DFT results

PBE run on TlGaSe2 in I222, no. 23 finished: largest Ga–ligand distance in the first coordination shell = 4.099 angstrom
r2SCAN run on Na9Ga4 in Cmcm, no. 63, -3% (001) biaxial strain finished: largest Ga–ligand distance in the first coordination shell = 2.484 angstrom, strain perpendicular to the (001) plane = 0.946 %
PBEsol run on ordered In0.5Ga0.5Se in I222, no. 23, uniaxial strain ε = +1% along [010] finished: largest Ga–ligand distance in the first coordination shell = 3.371 angstrom, avg. transverse strain εT = -0.214 %
PBEsol run on In2AuGaP4 in Pmm2, no. 25, +2.4% (100) biaxial strain finished: largest Ga–ligand distance in the first coordination shell = 2.396 angstrom, strain perpendicular to the (100) plane = -1.931 %
PBE run on Ga in Cmce, no. 64, +2.4% (100) biaxial strain finished: largest Ga–ligand distance in the first coordination shell = 2.800 angstrom, strain perpendicular to the (100) plane = -2.629 %
LDA run on TiNbGa2 in Pmmm, no. 47 finished: largest Ga–ligand distance in the first coordination shell = 2.833 angstrom
PBEsol run on InGa5N4As2 in Cm, no. 8, uniaxial strain ε = +3% along [010] finished: largest Ga–ligand distance in the first coordination shell = 2.106 angstrom, avg. transverse strain εT = -0.768 %
PBE run on Ga3Al3NAs5 in Pmm2, no. 25, +0.8% (001) biaxial strain finished: largest Ga–ligand distance in the first coordination shell = 2.467 angstrom, strain perpendicular to the (001) plane = -0.752 %
PBEsol run on ordered Ga0.5Al0.5As in Cm, no. 8, uniaxial strain ε = +0.75% along [100] finished: largest Ga–ligand distance in the first coordination shell = 2.477 angstrom, avg. transverse strain εT = -0.156 %
r2SCAN run on In2GaP3 in Imm2, no. 44, uniaxial strain ε = -2.4% along [001] finished: largest Ga–ligand distance in the first coordination shell = 2.406 angstrom
r2SCAN run on ScGaO3 in Cm, -0.8% biaxial strain in the (010) plane finished: largest Ga–ligand distance in the first coordination shell = 2.131 angstrom, strain perpendicular to the (010) plane = 0.437 %
LDA run on Ba2YGaTe5 in Cmc21, -1.2% uniaxial strain along [001] finished: largest Ga–ligand distance in the first coordination shell = 2.706 angstrom, avg. transverse strain εT = 0.453 %
r2SCAN run on Ca5Ga2As6 in Pbam finished: largest Ga–ligand distance in the first coordination shell = 2.682 angstrom
PBE run on YGaAlN3 in Cm, no. 8, uniaxial strain ε = +3% along [100] finished: largest Ga–ligand distance in the first coordination shell = 2.005 angstrom, avg. transverse strain εT = -1.012 %
PBE run on Sc2InGaN4 in Pmm2, no. 25, +0.5% (001) biaxial strain finished: largest Ga–ligand distance in the first coordination shell = 2.289 angstrom, strain perpendicular to the (001) plane = -0.267 %
r2SCAN run on Ga5AlAs6 in Cm, no. 8, +1% (001) biaxial strain finished: largest Ga–ligand distance in the first coordination shell = 2.478 angstrom, strain perpendicular to the (001) plane = -0.692 %
PBEsol run on In2GaPAs2 in Cm, +1% biaxial strain in the (001) plane finished: largest Ga–ligand distance in the first coordination shell = 2.494 angstrom, strain perpendicular to the (001) plane = -0.850 %
PBEsol run on Ga2AlP2Sb in Imm2, no. 44, -1.5% (001) biaxial strain finished: largest Ga–ligand distance in the first coordination shell = 2.568 angstrom, strain perpendicular to the (001) plane = 1.395 %
r2SCAN run on Ga2AlAsSb2 in Imm2 finished: largest Ga–ligand distance in the first coordination shell = 2.632 angstrom
PBEsol run on InGaSeTe in Fmmm, no. 69 finished: largest Ga–ligand distance in the first coordination shell = 2.644 angstrom
r2SCAN run on In3Ga3PAs5 in Pmm2, no. 25 finished: largest Ga–ligand distance in the first coordination shell = 2.492 angstrom
LDA run on ordered Ga0.5Al0.5Sb in Cm, no. 8, uniaxial strain ε = -0.8% along [001] finished: largest Ga–ligand distance in the first coordination shell = 2.632 angstrom, avg. transverse strain εT = 0.244 %
PBEsol run on YGaAl4N6 in Cm, +3% biaxial strain in the (100) plane finished: largest Ga–ligand distance in the first coordination shell = 2.036 angstrom, strain perpendicular to the (100) plane = -2.820 %
PBE run on ordered Ga0.4Al0.6 in C2/m, no. 12, -2.4% (001) biaxial strain finished: largest Ga–ligand distance in the first coordination shell = 3.025 angstrom, strain perpendicular to the (001) plane = 3.343 %
PBEsol run on InGa3As3Bi in Amm2, at 2 GPa finished: largest Ga–ligand distance in the first coordination shell = 2.667 angstrom, dilatation ΔV/V = -3.198 %
PBEsol run on Ga3NPAs in Cm, no. 8, +1% (001) biaxial strain finished: largest Ga–ligand distance in the first coordination shell = 2.445 angstrom, strain perpendicular to the (001) plane = -0.820 %
PBE run on CsGaS2-mC16 in C2/c, no. 15, +2.4% (001) biaxial strain finished: largest Ga–ligand distance in the first coordination shell = 2.328 angstrom, strain perpendicular to the (001) plane = -1.243 %
PBEsol run on InGa2P3 in Imm2, no. 44, +1% (001) biaxial strain finished: largest Ga–ligand distance in the first coordination shell = 2.384 angstrom, strain perpendicular to the (001) plane = -0.959 %
PBE run on GaTaO4 in Cmc21, -1% biaxial strain in the (010) plane finished: largest Ga–ligand distance in the first coordination shell = 2.085 angstrom, strain perpendicular to the (010) plane = 0.965 %
r2SCAN run on ScInGa2Al2N6 in Cm, +1% biaxial strain in the (100) plane finished: largest Ga–ligand distance in the first coordination shell = 2.030 angstrom, strain perpendicular to the (100) plane = -0.845 %
PBE+D3(BJ) run on In2GaTe2S2 in Pm, no. 6, uniaxial strain ε = +2% along [100] finished: largest Ga–ligand distance in the first coordination shell = 3.126 angstrom, avg. transverse strain εT = -0.522 %
PBE run on InGaPSb in Pm, no. 6, -0.75% (001) biaxial strain finished: largest Ga–ligand distance in the first coordination shell = 2.682 angstrom, strain perpendicular to the (001) plane = 0.527 %